First-principles data

According to rev-vdW-DF2 on r2SCAN+rVV10 geometries, the reaction Si-O + H2 → Si-H + H-O of one molecule with one Si-O bond in a-SiO_x with x = 1.75 (simulation cell: Si40O70) (site selected as typical, Si–O distance 1.62 Å, first shell of 4 O for the attacked Si and 2 Si for the leaving O, Si–O–Si = 125°) (remark: not checked against measurements; the glass is a bond-switching model) has an energy of the molecule beside the bond before it reacts (relative to the free gas and the empty glass) of 0.51 eV. At the r2SCAN+rVV10//rev-vdW-DF2 level, Al(N(CH3)2)3 on Al-terminated NiAl(100) (remark: the same calculation in rev-vdW-DF2 missed its lab check on binding energies) shows a harmonic free energy of adsorption at 10 Pa (200 °C) of -2.12 eV, a harmonic free energy of adsorption at 10 Pa (300 °C) of -1.82 eV and a harmonic free energy of adsorption at 10 Pa (400 °C) of -1.51 eV. According to r2SCAN+rVV10, one Ar atom in amorphous SiOₓ with x = 1.5 (modelled as Si44O66) (at one cell's bottleneck, in a ring of 10 Si and 9 O atoms, centred 2.53 Å from the nearest atom of the undisturbed glass, closest contact Ar to O 2.73 Å, at the transition state) (remark: the glass is a bond-switching model) has a harmonic wavenumber of the guest with the glass held still (highest mode) of 160 cm-1 and a harmonic wavenumber of the guest with the glass held still (2nd highest mode) of 150 cm-1. At the HSE06 ΔSCF on r2SCAN+rVV10 geometries level, an O atom (in C5CrO5; bonded to C; accepting an H bond from O; one of 4 alike) of the adsorbed product of the step Cr(CO)6 → Cr(CO)5* + CO on (101)-oriented α-cristobalite SiO2 with a single-silanol surface concentration of 4.9 × 10¹⁴ cm⁻² (coverage 0.61 × 10¹⁴ cm⁻²) (remark: its lab check passed, but had no case like this; the product may have lower forms) shows a core-level O 1s binding energy (from the vacuum level of the adsorbate-free surface, calibrated to one measured line) of 538.82 eV and a core-level O 1s binding-energy shift (relative to the substrate's own line) of 0.87 eV. At the DFT-LDA level, perovskite SrZrO3:La,Li (1 La_Sr + 1 Li_Sr per 8 f.u.) (unstressed, most stable arrangement identified, Pm space group, pseudo-cubic notation with a ≤ b ≤ c) (remark: the same calculation in PBEsol on the r2SCAN+rVV10 structure missed its lab check) shows an optical permittivity along a of 4.70, an optical permittivity along b of 4.66 and an optical permittivity along c of 4.67. At the transition-state theory on r2SCAN+rVV10 level, the reaction Si-O + CH3OH → Si-OCH3 + H-O of one molecule with one Si-O bond in borophosphosilicate glass (Si28B6P4O75, B:P:Si = 3:2:14) (cleavage of one 1.66 Å bond chosen for a low-lying transition state, between an attacked Si bonded to 4 O and a leaving O bonded to 1 P and 1 Si with a bond angle of 123°) (remark: not checked against measurements; the glass is a bond-switching model; other bonds change too; may be several orders of magnitude too high; rough, as the saddle's unstable mode wasn't resolved; a higher saddle may lie on the way; no tunnelling or back reaction) shows a log10 of the rate constant in s⁻¹ (once the molecule is beside the bond, 25 °C) of 1.4. At the r2SCAN+rVV10 with HSE06 band edges level, substitutional silicon on the arsenic site (Si(As)) in Al4Sb3As (P-43m) (chemically ordered alloy, elemental reservoirs (Δμi = 0 for all species)) (remark: not checked against measurements) shows a formation energy with Fermi level in mid gap of 1.62 eV and a most stable charge with Fermi level in mid gap of -1 e. At the PBE0-D3(BJ) on r2SCAN+rVV10 geometries level, one Xe atom in amorphous GeSe2 network (single-cell bottleneck, center-to-nearest-atom distance 2.04 Å in the pristine glass, closest approach 3.29 Å between Xe and Se) (remark: not checked against measurements; a learned potential made the glass; the top is approximate, as no saddle converged) shows a barrier to permeation (highest point of the easiest path through the glass, relative to the free gas) of 1.07 eV and a barrier to diffusion (highest point of the easiest path through the glass, relative to the lowest site) of 1.29 eV. At the r²SCAN level, Fe on Ga's site near the interface of amorphous Al2O3 on amorphous InGaZnO4 (0.4 Å into the amorphous InGaZnO4 from interface 2, at a site bonded to 5 O, Fermi level at the VBM of amorphous InGaZnO4, against bcc Fe and α-Ga) (remark: one site in one model; not checked against measurements) shows a formation energy (charge +1) of 0.08 eV, a formation energy (charge 0) of 1.00 eV and a formation energy (charge -1) of 3.27 eV. At the r²SCAN level, cubic SrTiO3 (Pm-3m) doped with Ce on 12.5% of the Ti sites (2.1×10²¹ cm⁻³) (neutral dopants in a periodic supercell, undoped r2SCAN lattice parameters, without SOC) (remark: not checked against measurements; forms that distort the whole host were lower) shows a shift on doping of the lowest level into which the conduction band edge splits of 0.068 eV, a spectral weight of the lowest level into which the conduction band edge splits of 64 %, a shift on doping of the second-lowest level into which the conduction band edge splits of 0.698 eV and a spectral weight of the second-lowest level into which the conduction band edge splits of 31 %. At the LAK on r2SCAN geometries level, an O atom (bonded to 4 In at 2.15 to 2.23 Å) in amorphous In-Ga mixed oxide with a molar In-to-Ga ratio of 3:1 (sample 7, generated by quenching, no defect introduced) (remark: such values missed their lab check; a learned potential made the glass) shows a quadrupole coupling C_Q of ¹⁷O of -2.07 MHz. According to r2SCAN+rVV10, Si2H6 adsorbed on hydroxylated m-HfO2(001), 7.6 bridging OH nm⁻² (coverage 0.95 × 10¹⁴ cm⁻², molecular state) (remark: not checked against measurements) has an adsorption energy (negative if bound) of -0.50 eV. According to vdW-DF2, HNMe2 adsorbed on bare Re(0001) (coverage 0.95 per nm², intact) (remark: the same calculation in r2SCAN+rVV10 missed its lab check) has an adsorption energy (negative if bound) of -0.97 eV. According to binary-encounter-Bethe (BEB) theory on G0W0 levels//ωB97X-D3(BJ), gaseous Si(OMe)3(dmp) (name: (3-dimethylaminopropyl)trimethoxysilane) (remark: this method missed its lab check) has a peak total electron-impact ionization cross section of 35.1 Å². At the ωB97X-D3(BJ) level, the transition state of the gas-phase protolysis SiH(N(CH3)2)(OCH3)2 + CH3OH → Si(N(CH3)2)(OCH3)3 + H2 (singlet path) shows a Si-H distance (breaking bond) of 1.79 Å, a Si-H Mayer bond order (breaking bond) of 0.47, a H-O distance (breaking bond) of 1.13 Å, a H-O Mayer bond order (breaking bond) of 0.52, a Si-O distance (forming bond) of 1.86 Å and a Si-O Mayer bond order (forming bond) of 0.65. At the ωB97X-D3(BJ) level, the TS of the ligand exchange HfCl4(g) + BBr3(g) → HfBrCl3(g) + BBr2Cl(g) (reaction step 1 of 2 on the singlet potential energy surface) shows a B-Cl distance (bond that the reaction forms) of 2.44 Å and a B-Cl Mayer bond order (bond that the reaction forms) of 0.33. At the r2SCAN molecular dynamics level, the recoil ejection of F from the surface of pristine W(110) after an uptake of 14.2 F atoms nm⁻² (outward normal impulse on an outermost fluorine atom bound to the surface via 2 tungsten neighbors, 0.85 nm² simulation cell at 0 K) (remark: this method missed its lab check on differences between elements' cohesive energies; from the kinematics of one elastic head-on hit from behind, so not a sputtering threshold) shows a minimum He ion energy to give the threshold recoil of 9.42 eV, a minimum Ne ion energy to give the threshold recoil of 5.42 eV, a minimum Ar ion energy to give the threshold recoil of 6.20 eV, a minimum Kr ion energy to give the threshold recoil of 8.99 eV, a minimum Xe ion energy to give the threshold recoil of 12.3 eV and a minimum electron energy to give the threshold recoil of 44.9 keV. According to DD-r2SCAN, Al on Y's site next to Si on Y's site in cubic Y2O3 (Ia-3) (in its lowest form at each charge) (remark: not checked against measurements) has a lowest principal value of the elastic dipole (positive if it expands the crystal) (charge +1, Fermi level at the valence band top) of -32.6 eV, a middle principal value of the elastic dipole (positive if it expands the crystal) (charge +1, Fermi level at the valence band top) of -28.0 eV and a highest principal value of the elastic dipole (positive if it expands the crystal) (charge +1, Fermi level at the valence band top) of -16.1 eV. According to PBEsol on HSE06 geometries, the carbon-vacancy pair (C(Al)–V(Al)) in corundum (alumina) (charge 0, spin 1, about C1 symmetry, nucleus: Al with 6 O at 1.81 to 2.05 Å, 10.75 Å from the atom with the most spin) (remark: the ground state is unsure) has a quadrupole coupling eQVzz/h of ²⁷Al of 5.60 MHz and a net spin on the atom (in its Voronoi cell) of -0.004 electrons. According to rev-vdW-DF2//r2SCAN+rVV10, the etch step (*Si)(*SiH)SiH2 → the surface without it + SiH2(g) (SiH2 leaving; once the site has reacted with 1 H2) on hydrogen-terminated silicon (110) with one Si-H bond per top-layer atom (supercell cross-section 1.25 nm²) (remark: r2SCAN+rVV10 missed its lab check on desorption) has a reaction energy (to the separated products) of 3.03 eV. At the LAK on r2SCAN geometries level, a Zn atom (bonded to 4 O; 3.56 Å from the defect) at an O vacancy holding two H (charge 0; as two H on metals; the missing O was bonded to 2 In and 1 Zn; nearest metals Zn at 1.9 Å, In at 2.2 Å, In at 2.4 Å, Zn at 3.2 Å and In at 3.4 Å) in amorphous In-Zn oxide (In:Zn = 5:1) (remark: such values missed their lab check; a learned potential made the glass; the structure isn't a minimum in HSE06) shows a quadrupole coupling C_Q of ⁶⁷Zn of -15.3 MHz. At the GGA-PBEsol level, orthorhombic Pca2₁ ZrO2 (in-plane cell vectors of the polar phase's (101) plane scaled by -2% biaxial strain, own orientation of lowest energy) (remark: not checked against measurements) shows an energy relative to the polar Pca21 film of 0.0 meV per formula unit. According to r²SCAN, AlN:Si (P6_3mc, N_Si = 6.7×10²⁰ cm⁻³, substitutional on 1.39% of the Al sublattice) (periodic charge-neutral dopants, lattice of the undoped crystal from r2SCAN, site point group m, no spin-orbit coupling) (remark: not checked against measurements; another form is close in energy, and other methods may prefer it) has a magnetic moment per dopant of 1 μB, a magnetic moment on Si of 0.10 μB and a magnetic moment on Si's neighbors of 0.14 μB. At the rev-vdW-DF2//r2SCAN+rVV10 level, the etch step *NiBr + *Br → NiBr2(g) (the Ni is an adatom, and takes Br from the terrace) on Ni(111) bearing 4.8 terrace Br per nm² (0.83 nm^2 surface supercell) (remark: not checked against measurements; another form of the site takes a further ligand with no barrier) shows an activation barrier of 0.03 eV and a reverse barrier (from the adsorbed products) of 0.58 eV. At the ωB97M-V/SMD//B3LYP-D4 level, the GeH2(GeH3)-H + ClO⁻ reaction (aqueous Ge–H oxidation, Ge cluster model) (one-step oxidation, [etchant] = 1 M, 3 extra explicit H2O) (remark: this method missed its lab check) shows a Gibbs energy of the reactant complex relative to the separated reactants (25 °C) of 31.1 kJ/mol, a Gibbs energy of the transition state relative to the separated reactants (Ge-O forms, H-O forms, Ge-H breaks and O-Cl breaks, 25 °C) of 133.8 kJ/mol and a Gibbs energy of the product complex relative to the separated reactants (25 °C) of -315.0 kJ/mol. According to r2SCAN + harmonic transition-state theory, an O vacancy near the interface of SiO2 on the polar faces of GaN (6.1 Å into the amorphous SiO2 from interface 1, the Ga face, (0001), of GaN against SiO2, total charge 0, reaction: Si-Si + HF → Si-F + H-Si) (remark: one path at one site in one model; may include a change elsewhere in the stack; only H's modes are counted; no tunnelling; not checked against measurements) has a kinetic isotope effect on the forward rate, hydrogen over deuterium (at 125 °C) of 4.3, a kinetic isotope effect on the forward rate, hydrogen over deuterium (at 400 °C) of 2.5, a kinetic isotope effect on the reverse rate, hydrogen over deuterium (at 125 °C) of 2.7 and a kinetic isotope effect on the reverse rate, hydrogen over deuterium (at 400 °C) of 1.9. At the HSE level, substitutional phosphorus on the magnesium site (P(Mg)) in magnesium aluminate spinel (Fd-3m) (μi = μi(pure element) for every species) (remark: not checked against measurements) shows a formation energy with Fermi level in mid gap of 4.43 eV, a most stable charge with Fermi level in mid gap of 3 e, a formation energy with Fermi level at valence band top (charge +3) of -6.35 eV, a formation energy with Fermi level at valence band top (charge +1) of 2.51 eV, a formation energy with Fermi level at valence band top (charge 0) of 7.79 eV and a formation energy with Fermi level at valence band top (charge -1) of 13.27 eV. According to PBEsol on r2SCAN+rVV10 geometries, an unsupported 6-cation-layer ZrO2 (-111) slab cleaved from the monoclinic P21/c phase (2 H2O adsorbed per face, 1 Sr for Zr and 1 O vacancy per 44 Å² cell, dopants in the second cation layer) (remark: not checked against measurements; sensitive to the arrangement of H) has a change on doping in the vacuum-level step (face near the dopants minus far face) of -0.56 eV. At the HSE06 on r2SCAN geometries level, cubic BN (F-43m) with C on 3.12% of the N sites (2.7×10²¹ cm⁻³) (periodic array of neutral dopants, at the undoped r2SCAN lattice, site symmetry -43m, no spin-orbit coupling) (remark: not checked against measurements; another form is close in energy, and other methods may prefer it) shows a Fermi level below the valence band edge (undoped host with as many holes in jellium) of 0.348 eV. According to PBEsol + Landauer transport, Si at the Σ5 (001) twist grain boundary in fcc Al (substituting for Al, 1.25 solute atoms per nm²) (remark: the same calculation in r2SCAN missed its lab check on pure metals' clean boundaries; the solute changed the boundary's structure; may not be converged) has a specific resistance added to the clean boundary's of 0.009 fΩ m², a specific resistance of 0.231 fΩ m², a mean electron reflection probability of 26.3 % and a Landauer conductance per area of 1.136 ×10¹⁵ S/m². According to r²SCAN, substitutional sulfur on the oxygen site (S(O)) in α-quartz germanium dioxide (P3121) (N↑ − N↓ equivalent to 1 μB at q = +1 and 0 μB at q = 0) (remark: the same atoms are lower as another defect; such values missed their lab check) has a relaxation energy (charge +1, from the geometry of charge 0) of 0.78 eV, a Huang Rhys factor (charge +1, from the geometry of charge 0) of 21, an effective phonon energy (charge +1, along the +1/0 configuration coordinate) of 28 meV, a relaxation energy (charge 0, from the geometry of charge +1) of 0.91 eV, a Huang Rhys factor (charge 0, from the geometry of charge +1) of 23 and an effective phonon energy (charge 0, along the +1/0 configuration coordinate) of 32 meV. At the r2SCAN+rVV10 on r2SCAN geometries level, cleavage along the (001) plane of ruthenium dioxide (P42/mnm) (rutile structure, cleaved between atomic layers 1.55 Å apart, both surfaces terminated by Ru and O) (remark: not checked against measurements) shows a relaxed work of separation (both faces together, in the 1×1 cell) of 4.51 J/m².